According to harmonic free energies on r2SCAN+rVV10//rev-vdW-DF2, adsorbed layer of N atoms on Ir(100) (1.19 nm² cell) (remark: rough, and ignores reactions) has a thermodynamic equilibrium coverage (T = 200 °C, p = 10 Pa N<sub>2</sub>) of 0.0 per nm², a thermodynamic equilibrium coverage (T = 300 °C, p = 10 Pa N<sub>2</sub>) of 0.0 per nm² and a thermodynamic equilibrium coverage (T = 400 °C, p = 10 Pa N<sub>2</sub>) of 0.0 per nm².